Simulation summary

1. hydroxylated α-cristobalite SiO₂(101) (single silanols, 4.9 OH/nm²), Sb atom (in C6H18SbSi2Sn; bonded to 2 Si and Sn) of the adsorbed product of the step O-SnCl* + Sb(SiMe3)3 → O-Sn(Sb(SiMe3)2)* + SiMe3Cl (earlier: SnCl2 binds at O-H and loses Cl as HCl), θ = 0.61 nm⁻²: r²SCAN+rVV10 (remark: the product may have lower forms) shortest Sb–Si bond length 2.58 Å, max. Sb-Si bond distance 2.60 Å, interatomic distance between bonded Sb and Sn atoms 2.84 Å, height h above the top non-H atom of the adsorbate-free slab 2.2 Å